Calculated properties

NaBrF6 (R-3m) was studied in SevenNet-l3i5 (machine-learned potential), where its volume per atom equals 15.9 Å3/atom.

Within HSE, RhC6N6H3 (P-31m) (-1.2% biaxial strain in the (0001) plane) is found to have a calculated VBM–CBM gap of 7.11 eV.

Within HLE16, RbBrI$_6$ (R-3m) is found to have an electron effective mass of 0.35 mₑ.

Sc$_2$Pd$_3$Ag (P4mm) was studied in SevenNet-0 (machine-learned potential), where its bulk modulus K equals 119 GPa.

Within MACE-MPA-0 (machine-learned potential), HfCSi$_2$O$_8$ (P3) is found to have a formation energy of -2.47 eV atom⁻¹.

Within AM05, LiCoO₂ (lithium cobalt oxide) (P6₃/mmc) is found to have a calculated minimum direct band gap of 0.749 eV.

Within PET-OMat-S (machine-learned potential), Fe$_3$In$_4$ (C2/m) (at 4 gigapascals) is found to have a volume per atom of 18.4 Å3/atom.

Within r²SCAN, Li$_2$Pt$_2$Ga (Immm) is found to have a formation energy of -0.65 eV atom⁻¹.

Within r²SCAN, CsNaTeSe (P3m1) is found to have a formation energy of -0.97 eV atom⁻¹.

Within r²SCAN, Li$_2$MgPbS$_4$ (I-4) is found to have a calculated minimum direct band gap of 1.855 eV.

Ta2PtAl3 (R-3m) was studied in MACE-MPA-0 (machine-learned potential), where its volume per atom equals 15.5 Å3/atom.

Within SCAN, YCuS2 (C2/m) (remark: doubtful: it includes the strain energy of another functional's geometry) is found to have a formation energy of -1.62 eV atom⁻¹.

HfVO$_4$ (C2/m) was studied in vdW-DF-cx, where its magnetization M equals 0.17 μB/atom.

MoCr$_3$Al$_2$C$_2$ (P3m1) (biaxially strained by +0.5% in the (10-10) plane) was studied in PET-OMat-S (machine-learned potential), where its strain energy per atom equals 0.635 meV atom⁻¹ and its half-trace of the in-plane stress tensor (compression negative) equals 1.758 GPa.

NbMnIrAl (F-43m) was studied in r2SCAN+rVV10, where its formation energy equals -0.56 eV atom⁻¹.

Al$_7$PAs$_6$ (R3m) was studied in r2SCAN+rVV10, where its m$_h$* (harmonic average over directions) equals 0.292 mₑ.